{"formula": "MgPt5", "sg": "Cmmm, no. 65", "xc": "EAM (force field)", "shear modulus (VRH average) [GPa]": 50.69, "Hill-averaged Young's modulus [GPa]": 141.5, "VRH Poisson's ratio": 0.396, "speed of sound (longitudinal, polycrystalline) [km/s]": 4.045, "transverse elastic wave velocity in the polycrystal [km/s]": 1.682, "Debye characteristic temperature from elastic data [K]": 227.5}
{"formula": "ordered Mg0.5Cd0.5HOCl", "sg": "P3m1, no. 156", "xc": "DFT-PBEsol", "electron effective mass [m₀]": 0.38}